Simulation summary

Formula & Symmetry & Case & measured & Method & Result \\
\hline
cubic TiO$_2$ & Fm$\bar{3}$m & - & TiO2 (phase not stated): band gap 3.05 eV (above 800 K) & GGA-PBE & calculated band gap 1.16 eV \\
AgW & Cmmm & - & - & GGA-PBE & a-axis lattice constant 2.991 Å; lattice parameter b 4.507 Å; unit-cell parameter c 4.999 Å; density ρ 14.38 g/cc; mean nearest-neighbour distance 2.705 Å \\
ordered Sr$_{0.5}$Ba$_{0.5}$HfO$_3$ & P4/mmm & biaxially strained by +0.8% in the (110) plane & - & CHGNet 0.3.0 (machine-learned potential) & atomic volume 14.7 Å^3/atom \\
L12 Cu$_3$Pd & - & - & - & r²SCAN & density of states within about 0.2 eV of the Fermi energy 0.344 states/eV per atom; Voigt–Reuss–Hill shear modulus 52.01 GPa; VRH Young's modulus 141.4 GPa; elastic constant C$_{11}$ 207.0 GPa; elastic constant C$_{12}$ 146.9 GPa; elastic constant C$_{44}$ 75.09 GPa \\